Computed values

We ran transition-state theory on optB88-vdW//r2SCAN+rVV10 on the reaction [C5H7O2]* + MoO2Br2 → Br* + [C5H7O2]MoO2Br* at a full inhibitor layer of acetylacetone (enol) (bound by Hacac → C5H7O2* + ½ H2; 3.3 per nm²) on bare Mo(110) slab (cell footprint 1.54 nm², gas pressure set to 10 Pa) (remark: not checked against measurements; from a constrained structure, not a true saddle; the adsorbed precursor is ionized, so this holds only at about one per cell; the product can fall back, so it assumes a further step that takes 1 s; the true top may be higher; with estimated vibrations) and found that its log10 of the net rate per site in s⁻¹, ignoring competing reactions (250 °C) is -11.9, its log10 of the net rate per site in s⁻¹, ignoring competing reactions (400 °C) is -12.4 and its log10 of the net rate per site in s⁻¹, ignoring competing reactions (550 °C) is -12.8.
When the reaction [S]* + HfI4 → I* + [S]HfI3* at a full inhibitor layer of butanethiol (bound by BuSH → C4H9* + S* + ½ H2; 2.7 per nm²) on bare W(110) slab (cell footprint 1.48 nm², gas pressure set to 10 Pa) is calculated with transition-state theory on r2SCAN+rVV10 (remark: not checked against measurements; the product can fall back, so it assumes a further step that takes 1 s; with estimated vibrations), the log10 of the net rate per site in s⁻¹, ignoring competing reactions (150 °C) is -5.8, the log10 of the net rate per site in s⁻¹, ignoring competing reactions (250 °C) is -7.4 and the log10 of the net rate per site in s⁻¹, ignoring competing reactions (350 °C) is -8.5.
We ran transition-state theory on optB88-vdW//r2SCAN+rVV10 on the reaction O-H* + Ru(EtCp)2 → O-Ru(EtCp)* + EtCpH (Ru(EtCp)2 = bis(ethylcyclopentadienyl)ruthenium) at a full inhibitor layer of butylphosphonic acid (bound by BuPO3H2 + OH* → PC4H10O3* + H2O; 5.4 per nm²) on a-Al2O3 (7.2 OH/nm²) (cell footprint 1.11 nm², gas pressure set to 10 Pa) (remark: not checked against measurements; from a constrained structure, not a true saddle; one patch of a glass that a learned potential made; the final products' energy is unknown; the reference layer relaxed to a lower form; the slab has a lower form; with estimated vibrations) and found that its log10 of the net rate per site in s⁻¹, ignoring competing reactions (150 °C) is -141.3, its log10 of the net rate per site in s⁻¹, ignoring competing reactions (250 °C) is -114.8 and its log10 of the net rate per site in s⁻¹, ignoring competing reactions (350 °C) is -96.7.
We ran transition-state theory on rev-vdW-DF2//r2SCAN+rVV10 on the reaction Ru(tmm)(CO)3 → Ru(tmm)(CO)2* + CO (Ru(tmm)(CO)3 = tricarbonyl(trimethylenemethane)ruthenium) at a full inhibitor layer of butanoic acid (bound by nPrCOOH + NH2* → C4H7O2* + NH3; 4.3 per nm²), less one molecule per cell, on amorphous Si3N4 with 4.3 NH2 and 4.3 NH per nm² (1.16 nm² cell, gas at 10 Pa) (remark: not checked against measurements; its edge-sharing tetrahedra may be unusually reactive; one patch of a glass that a learned potential made; the slab has a lower form; with estimated vibrations) and found that its log10 of the net rate per site in s⁻¹, ignoring competing reactions (150 °C) is -21.5, its log10 of the net rate per site in s⁻¹, ignoring competing reactions (250 °C) is -17.4 and its log10 of the net rate per site in s⁻¹, ignoring competing reactions (350 °C) is -14.6.
When the reaction O-[C3H9Si]* + MoO2Cl2 → O-MoO2Cl* + [C3H9Si]Cl at a full inhibitor layer of (dimethylamino)trimethylsilane (bound by SiMe3(NMe2) + H* → SiC3H9* + C2H7N; 3.0 per nm²), less one molecule per cell, on hydroxylated m-ZrO2(-111) with 4.5 bridging OH/nm² (cell footprint 1.33 nm², gas pressure set to 10 Pa) is calculated with transition-state theory on HSE06-D3(BJ)//r2SCAN+rVV10 (remark: not checked against measurements; with estimated vibrations), the log10 of the net rate per site in s⁻¹, ignoring competing reactions (250 °C) is -2.9, the log10 of the net rate per site in s⁻¹, ignoring competing reactions (400 °C) is 0.7 and the log10 of the net rate per site in s⁻¹, ignoring competing reactions (550 °C) is 1.8.
We ran transition-state theory on HSE06-D3(BJ)//r2SCAN+rVV10 on the reaction O-H* + Ru(tmm)(CO)3 → O-Ru(CO)3(tmm·H)* (Ru(tmm)(CO)3 = tricarbonyl(trimethylenemethane)ruthenium) at a full inhibitor layer of pivalic acid (bound by tBuCOOH + OH* → C5H9O2* + H2O; 0.7 per nm²) on methylated amorphous SiO2 as a model for SiOCH, with 2.8 Si–CH3 nm⁻² and 1.4 OH nm⁻² (cell footprint 1.45 nm², gas pressure set to 10 Pa) (remark: not checked against measurements; one patch of a glass that a learned potential made; the product can fall back, so it assumes a further step that takes 1 s; the slab may have a lower form; with estimated vibrations) and found that its log10 of the net rate per site in s⁻¹, ignoring competing reactions (150 °C) is -14.0, its log10 of the net rate per site in s⁻¹, ignoring competing reactions (250 °C) is -14.0 and its log10 of the net rate per site in s⁻¹, ignoring competing reactions (350 °C) is -13.9.
We ran transition-state theory on HSE06-D3(BJ)//r2SCAN+rVV10 on the reaction C4H12NOSi* + H* → C4H13NOSi at a full inhibitor layer of bis(dimethylamino)dimethylsilane (bound by SiMe2(NMe2)2 + H* → SiC4H12N* + C2H7N; 1.7 per nm²) on a-HfO2 (6.7 OH/nm²) (surface cell area 1.19 nm²) (remark: r2SCAN+rVV10 missed its lab check on layers' densities and losses; one patch of a glass that a learned potential made) and found that its log10 of the net rate per site in s⁻¹, ignoring competing reactions (150 °C) is -11.7, its log10 of the net rate per site in s⁻¹, ignoring competing reactions (250 °C) is -5.9, its log10 of the net rate per site in s⁻¹, ignoring competing reactions (350 °C) is -1.9 and its log10 of the net rate per site in s⁻¹, ignoring competing reactions (450 °C) is 1.0.
We ran transition-state theory on r2SCAN+rVV10 on the reaction [C5H4N]* + Hf(MeCp)2Me(OMe) → Me* + [C5H4N]Hf(MeCp)2(OMe)* (Hf(MeCp)2Me(OMe) = methoxo(methyl)bis(methylcyclopentadienyl)hafnium) at a full inhibitor layer of pyridine (bound by pyridine → C5H4N* + ½ H2; 4.7 per nm²) on bare Cu(111) slab (cell footprint 1.48 nm², gas pressure set to 10 Pa) (remark: not checked against measurements; from a constrained structure, not a true saddle; the final products' energy is unknown; with estimated vibrations) and found that its log10 of the net rate per site in s⁻¹, ignoring competing reactions (150 °C) is -65.1, its log10 of the net rate per site in s⁻¹, ignoring competing reactions (250 °C) is -53.3 and its log10 of the net rate per site in s⁻¹, ignoring competing reactions (350 °C) is -45.3.
When the reaction Si-H* + Mo(cht)(CO)3 → Si-Mo(CO)3(cht·H)* (Mo(cht)(CO)3 = tricarbonyl(cycloheptatriene)molybdenum) on Si(100)-(2×1), with one H on each dimer atom (1.18 nm² cell, gas at 10 Pa) is calculated with transition-state theory on rev-vdW-DF2//r2SCAN+rVV10 (remark: this method missed its lab check on sticking probabilities; the product can fall back, so it assumes a further step that takes 1 s), the log10 of the net rate per site in s⁻¹, ignoring competing reactions (150 °C) is -13.7, the log10 of the net rate per site in s⁻¹, ignoring competing reactions (250 °C) is -13.9, the log10 of the net rate per site in s⁻¹, ignoring competing reactions (350 °C) is -14.0 and the log10 of the net rate per site in s⁻¹, ignoring competing reactions (450 °C) is -14.1.
When the reaction Ru(dmbd)(CO)3 → Ru(dmbd)(CO)2* + CO* (Ru(dmbd)(CO)3 = tricarbonyl(2,3-dimethylbutadiene)ruthenium) on bare Co(0001) slab (cell footprint 0.84 nm², gas pressure set to 10 Pa) is calculated with transition-state theory on r2SCAN+rVV10 (remark: this method missed its lab check on sticking probabilities), the log10 of the net rate per site in s⁻¹, ignoring competing reactions (150 °C) is 4.2, the log10 of the net rate per site in s⁻¹, ignoring competing reactions (250 °C) is 4.1, the log10 of the net rate per site in s⁻¹, ignoring competing reactions (350 °C) is 4.0 and the log10 of the net rate per site in s⁻¹, ignoring competing reactions (450 °C) is 3.9.
We ran transition-state theory on r2SCAN+rVV10 on the reaction HfCl4 → HfCl3* + Cl* at a full inhibitor layer of bis(dimethylamino)dimethylsilane (bound by SiMe2(NMe2)2 → SiC4H12N* + C2H6N*; 1.3 per nm²), less one molecule per cell, on bare C54-TiSi2(001) (1.57 nm² cell, gas at 10 Pa) (remark: not checked against measurements; no saddle was found; the product can fall back, so it assumes a further step that takes 1 s; the products lie above the transition state; the slab has a lower form; with estimated vibrations) and found that its log10 of the net rate per site in s⁻¹, ignoring competing reactions (150 °C) is -2.5, its log10 of the net rate per site in s⁻¹, ignoring competing reactions (250 °C) is -2.0 and its log10 of the net rate per site in s⁻¹, ignoring competing reactions (350 °C) is -1.7.
We ran transition-state theory on r2SCAN+rVV10 on the reaction RuO4 → RuO3* + O* at a full inhibitor layer of butanethiol (bound by BuSH → C4H9S* + ½ H2; 5.6 per nm²) on TiN (100), bare (cell footprint 1.78 nm², gas pressure set to 10 Pa) (remark: not checked against measurements; a surface atom is drawn up, over an unknown barrier; from a constrained structure, not a true saddle; other bonds change too; the inhibitors move aside, over an unknown barrier; the reference layer relaxed to a lower form; the top may be a constrained point on the way into the layer; with estimated vibrations) and found that its log10 of the net rate per site in s⁻¹, ignoring competing reactions (150 °C) is -9.5, its log10 of the net rate per site in s⁻¹, ignoring competing reactions (250 °C) is -7.5 and its log10 of the net rate per site in s⁻¹, ignoring competing reactions (350 °C) is -6.2.
When the reaction O-[C6H11]* + MoO2Cl2 → O-MoOCl2(O[C6H11])* at a full inhibitor layer of 3-hexyne (bound by hexyne + H* → C6H11*; 2.7 per nm²) on a-TiO2 (4.1 OH/nm²) (cell footprint 1.46 nm², gas pressure set to 10 Pa) is calculated with transition-state theory on r2SCAN+rVV10 (remark: not checked against measurements; an unconfirmed saddle; one patch of a glass that a learned potential made; the product can fall back, so it assumes a further step that takes 1 s; with estimated vibrations), the log10 of the net rate per site in s⁻¹, ignoring competing reactions (250 °C) is -7.6, the log10 of the net rate per site in s⁻¹, ignoring competing reactions (400 °C) is -8.9 and the log10 of the net rate per site in s⁻¹, ignoring competing reactions (550 °C) is -9.7.
We ran transition-state theory on r2SCAN+rVV10 on the reaction MoOF4 → MoOF3* + F* on wurtzite CoO(0001) with 5.7 bridging OH per nm² (a model of native cobalt oxide) (cell footprint 1.40 nm², gas pressure set to 10 Pa) (remark: this method missed its lab check on sticking probabilities; a higher saddle may lie on the way; includes a rearrangement of the surface; other bonds change too; the product can fall back, so it assumes a further step that takes 1 s) and found that its log10 of the net rate per site in s⁻¹, ignoring competing reactions (150 °C) is 0.4, its log10 of the net rate per site in s⁻¹, ignoring competing reactions (250 °C) is 0.4, its log10 of the net rate per site in s⁻¹, ignoring competing reactions (350 °C) is 0.4 and its log10 of the net rate per site in s⁻¹, ignoring competing reactions (450 °C) is 0.4.
When the reaction SiH2(NEt2)2 → SiH(NEt2)2* + H* (SiH2(NEt2)2 = bis(diethylamino)silane) at a full inhibitor layer of aniline (bound by aniline → C6H6N* + ½ H2; 1.9 per nm²), less one molecule per cell, on bare Ru(0001) (1.57 nm² cell, gas at 10 Pa) is calculated with transition-state theory on r2SCAN+rVV10 (remark: not checked against measurements; from a constrained structure, not a true saddle; with estimated vibrations), the log10 of the net rate per site in s⁻¹, ignoring competing reactions (150 °C) is 4.3, the log10 of the net rate per site in s⁻¹, ignoring competing reactions (250 °C) is 4.2 and the log10 of the net rate per site in s⁻¹, ignoring competing reactions (350 °C) is 4.2.